DFT results

Compound	Space group	System	Functional	Remark	Result
AlSb	F-43m	B on Sb's site	HSE06	a further charge may be stable	q_max (stable charge states) 0.00 e; lowest thermodynamically stable charge state -2 e
a-InGaZnO (In:Ga:Zn = 1:3:2)	-	O atom (neighbours Ga at 1.85 Å (which has 3 O), Zn at 1.91 Å (5 O), Ga at 2.15 Å (5 O), In at 2.28 Å (6 O); 3.18 Å from the defect) at an O vacancy holding one H (charge 0; as H on metal; the missing O was bonded to 2 Ga and 1 Zn; nearest metals Ga at 1.8 Å, Ga at 1.9 Å, Zn at 2.6 Å, Ga at 3.5 Å and Zn at 3.6 Å)	LAK on r2SCAN geometries	a learned potential made the glass; this form is never the stable one in HSE06	local s spin magnetization inside the PAW sphere 0.005 electrons; p-orbital spin population in the atom's PAW sphere 0.053 electrons
isolated neutral Be–Ti diatomic system	-	lowest electronic state obtained, classical binary collision, repulsive part of the potential only, energy in the centre-of-mass frame	scalar-relativistic ωB97M-V	not checked against measurements	transport cross-section σtr at E = 100 eV 1.76 Å²; transport cross-section σtr at E = 300 eV 0.901 Å²; transport cross-section σtr at E = 1000 eV 0.359 Å²; transport cross-section σtr at E = 3000 eV 0.135 Å²
Ni(Me-amd) adsorbed on Ni/Si-terminated NiSi(111)	-	Me-amd: N,N'-dimethylacetamidinate	rev-vdW-DF2	-	net QTAIM charge on the adsorbate -0.80 e; change in work function due to adsorption of one adsorbate per 1.16 nm² -1.21 eV; ω_max of the adsorbate (harmonic) 3072 cm-1
non-crystalline InGaZnO4 formed by cooling at 270 kelvin per picosecond	-	In atom (neighbours O at 2.13, 2.15, 2.19 and 2.21 Å; nearest metal Zn at 3.01 Å; 1.92 Å from the defect) with the most spin in its sphere at an O vacancy (charge +1; the missing O was bonded to 1 In and 2 Zn; nearest metals Zn at 1.7 Å, In at 1.9 Å, Zn at 2.3 Å, In at 3.3 Å and Zn at 3.3 Å)	r²SCAN	a learned potential made the glass; it may ionize in a larger cell; this form is never the stable one in HSE06	local s spin magnetization inside the PAW sphere 0.122 electrons; p-orbital spin population in the atom's PAW sphere 0.070 electrons; net spin of d character in the atom's projector augmented-wave sphere 0.007 electrons
bimolecular gas-phase abstraction step SiH3 + MoO2I2 → SiH3I + MoO2I	-	-	collision-limit rate theory on CCSD(T)//ωB97X-D3(BJ)	not checked against measurements; no saddle was found, and the real rate may be far lower	log10 k∞ at 100 °C (upper limit, k∞ in cm³ molecule⁻¹ s⁻¹) -9.4; log10 k∞ at 200 °C (upper limit, k∞ in cm³ molecule⁻¹ s⁻¹) -9.3; log10 k∞ at 300 °C (upper limit, k∞ in cm³ molecule⁻¹ s⁻¹) -9.3; log10 k∞ at 400 °C (upper limit, k∞ in cm³ molecule⁻¹ s⁻¹) -9.3
diamond-cubic Ge	Fd-3m	Pt on Ge's site, neutral, 1e20 defects/cm³	PBEsol (partly with r2SCAN force constants) + T-matrix and Boltzmann transport	the same calculation in r2SCAN missed its lab check; rough, as its electronic state depends on the k-points; the host's gap nearly or wholly closes in this functional; rough, as an atom is too loosely held to be harmonic; the force constants are rough	average phonon-defect scattering rate at 0.5 THz 71 ns⁻¹; average phonon-defect scattering rate at 1 THz 33 ns⁻¹; average phonon-defect scattering rate at 1.5 THz 64 ns⁻¹; average phonon-defect scattering rate at 2 THz 80 ns⁻¹; average phonon-defect scattering rate at 3 THz 72 ns⁻¹; average phonon-defect scattering rate at 4 THz 34 ns⁻¹
zinc-blende SiGe	F-43m	vacancy of Ge, an ordered alloy, charge -3, spin 1/2, about C2v symmetry, nucleus: Ge with 4 Si at 2.40 to 2.47 Å, 2.47 Å from the atom with the most spin, mean of 4 alike	r2SCAN on HSE06 geometries	a lower, rearranged state exists; the state is in doubt	site spin magnetisation (Voronoi-cell integration) 0.010 electrons
bare (110) face of NiAl	-	surface Al atom (bonded to 6 Ni and 4 Al, and to Ni of the adsorbate; level with the adsorbate-free surface's top heavy atom) beside reacted Ni(CO)4 (split into C3NiO3 (on Al and Ni) and CO (on Ni)), adsorbate coverage of 1.08 per nm²	r2SCAN+rVV10	other products may be lower	smallest bonded Al–Ni distance 2.48 Å; max. Al-Ni bond distance 2.63 Å; shortest Al–Al bond 2.81 Å; longest Al–Al bond length 3.01 Å; d(Al–Ni_ads) 2.51 Å
a-InGaZnO (In:Ga:Zn = 1:2:1)	-	O atom (bonded to 2 In and 2 Ga; 2.95 Å from the defect) at interstitial H (charge -1; as H on metal; nearest metals Zn at 1.7 Å, Ga at 1.9 Å, Ga at 2.5 Å, Ga at 2.8 Å and Zn at 3.1 Å)	HSE06 on r2SCAN geometries	such values missed their lab check; a learned potential made the glass; usually not the lowest form at this charge; includes a lasting rearrangement of the glass	¹⁷O QCC (C_Q) 3.18 MHz
amorphous oxide of In and Zn in the atomic ratio 1:1	-	O atom (bonded to 3 In and 1 Zn at 2.00 to 2.23 Å), no defects, quench #1	HSE06 on r2SCAN geometries	such values missed their lab check; a learned potential made the glass	¹⁷O QCC (C_Q) -1.86 MHz
alpha-Al2O3	R-3c	Os on Al's site, net spin 2 μB at charge +1 and 1 μB at charge 0	HISS	this method missed its lab check	charge-state transition level (+1/0) referenced to the VBM 4.06 eV; charge-state transition level (+1/0) under the CBM 5.38 eV
the gas-phase reaction Si(OMe)3(OiPr) → Si(OH)(OMe)3 + propene	-	-	ωB97M(2)//PBE0-D3(BJ)	not checked against measurements	ΔH_rxn at 298 K 64.5 kJ/mol
isolated neutral Co–I diatomic system	-	zero of energy at infinitely separated atoms, lowest electronic state obtained	scalar-relativistic r2SCAN	not checked against measurements; r2SCAN's free Co atom has a configuration that isn't the lowest in CCSD(T)	interaction energy ΔE_int at 1.6 Å 8.554 eV; interaction energy ΔE_int at 1.8 Å 1.274 eV; interaction energy ΔE_int at 2 Å -1.779 eV; interaction energy ΔE_int at 2.2 Å -2.877 eV
4H polytype of SiC (P6₃mc) in which boron occupies 1.56% of the silicon sites (7.6×10²⁰ dopants per cm³)	-	r2SCAN cell dimensions of the dopant-free crystal, periodic neutral dopants, h site 4-fold coordinated by C, local point group 3m, spin-orbit effects excluded	LAK on r2SCAN geometries	not checked against measurements; another form is close in energy, and other methods may prefer it	EV − EF (undoped host with the same number of holes in jellium) 0.137 eV
inverse spinel SnZn2O4	P4_122, no. 91	erbium at the zinc position, 4c Wyckoff site, 4 O neighbors at an average of 1.99 Å, chemical potentials referenced to the elemental phases (Δμi = 0)	HSE06	the guest's 4f shell is frozen; not checked against measurements	formation energy ΔEf with the Fermi level at the center of the bandgap -5.28 eV; most stable charge state with the Fermi level at midgap 1 e; E_f(q = +1, EF = E_VBM) -6.95 eV